DFT results

Ru(0001)-(1×1)-H with H in all fcc hollows, N atom (bonded to H, C and Si; one of 2 alike) of intact adsorbed SiH2(NHtBu)2, at a coverage of 0.63/nm² by r2SCAN+rVV10 (remark: at best metastable, as a reacted form is lower) -> bond distance R(N–H) 1.01 Å, bond distance R(N–C) 1.48 Å, bond distance R(N–Si) 1.72 Å, z − z(top heavy atom of the adsorbate-free surface) 3.4 Å
pristine AlN(10-10), surface N atom (bonded to H and 3 Al; level with the adsorbate-free surface's top heavy atom) beside the adsorbed product of the step N2H4 → NHNH2* + H* (N2H4 dissociates at a bond to H), at a coverage of 1.08/nm² by r2SCAN+rVV10 (remark: the product may have lower forms) -> bond distance R(N–H) 1.02 Å, minimum N–Al bond length 1.88 Å, largest bond length d(N–Al) 1.92 Å